Computed values

ωB97M-V/SMD//B3LYP-D4 with no outer waters gives aqueous [GaCl(H2O)5]²⁺ (octahedral, singlet) a gallium–chlorine Wiberg bond order (WBO) of 0.80, a minimum Ga–water Wiberg bond order of 0.36 and a highest Wiberg bond index (WBI) between Ga and a coordinated water molecule of 0.38.